Calculated properties

When the Mg-vacancy pair (MgCu–VO) in Cu2O (cuprous oxide) (Pn-3m) (charge -1, atom: Cu with 1 O at 1.94 Å and 3 Cu at 2.41 to 2.48 Å, bonded to the defect's own Cu) is calculated with HSE06 ΔSCF on r2SCAN geometries (remark: such values missed their lab check, which had only other elements), the binding-energy shift of the Cu 2p photoemission peak from its position in the defect-free material is -0.70 eV.